Calculated properties

crystal	case	functional	remark	result
Ir(111), with a quarter layer of O in fcc hollows (2×2)	Si atom (in C3H9Si; bonded to 3 C, and to O of the surface) of reacted SiMe3Cl (split into C3H9Si (on O) and Cl (on Ir)), coverage 0.98 per nm²	RPBE ΔSCF on r2SCAN+rVV10 geometries	its lab check passed, but had no case like this; other products may be lower	Si 2p3/2 core-electron binding energy (CEBE) from EF on a scale anchored to one measured line 100.21 eV
α-cristobalite SiO2(101) with 4.9 Q³ silanols/nm²	Si atom (in F2Si; bonded to 2 F, and to O and Si of the surface) of reacted SiF2 (turned into F2HOSi (with OH from the slab, on Si)), adsorption density 0.61 nm⁻²	r2SCAN ΔSCF on r2SCAN+rVV10 geometries	its lab check passed, but had no case like this; other products may be lower	Si 2p3/2 core ionization energy (relative to the vacuum level of the surface with no adsorbate, calibrated using one experimental peak) 108.59 eV; Si 2p3/2 CLS relative to the substrate component -0.05 eV; Si 2p3/2 initial-state shift vs. the substrate line -0.12 eV; final-state contribution to the Si 2p3/2 core-level shift relative to the substrate peak 0.07 eV
Si(100)-(2×1):Cl with Cl–Si–Si–Cl dimers	surface Si atom (bonded to 3 Si, and to C of the adsorbate; 1.9 Å below the adsorbate-free surface's top heavy atom) beside reacted GaMe3 (split into C2H6ClGa (with Cl from the slab, with no bond to the surface) and CH3 (on Si)), adsorption density 0.85 nm⁻²	PBEsol ΔSCF on r2SCAN+rVV10 geometries	its lab check passed, but had no case like this; other products may be lower	Si 2p3/2 core ionization energy (relative to the vacuum level of the surface with no adsorbate, calibrated using one experimental peak) 105.15 eV; Si 2p3/2 CLS relative to the substrate component 0.14 eV
bare NiSi(010), in the setting Pnma, whose b is the shortest axis	Si atom (in ClH2Si; bonded to 2 H and Cl, and to Si of the surface) of reacted SiH2Cl2 (split into ClH2Si (on Ni and Si) and Cl (on Si)), coverage 0.89 per nm²	r2SCAN ΔSCF on r2SCAN+rVV10 geometries	its lab check passed, but had no case like this; the thin slab distorts; the surface is metastable, as it has a lower form; other products may be lower	Si 2p3/2 core-electron binding energy (CEBE) from EF on a scale anchored to one measured line 100.69 eV; Si 2p3/2 CLS relative to the substrate component 1.13 eV; Si 2p3/2 initial-state shift vs. the substrate line 0.08 eV; final-state contribution to the Si 2p3/2 core-level shift relative to the substrate peak 1.05 eV